Computed values

formula & system & theory & remark & FS segregation energy with the solute in its most stable site on either fracture surface, substitutional site in bulk Cu as zero (negative = bound) [eV] \\
\hline
Ag at the Σ5 (210)[001] symmetric tilt grain boundary in fcc Cu & one solute atom per 0.86 nm² & r2SCAN & not checked against measurements & -0.86 \\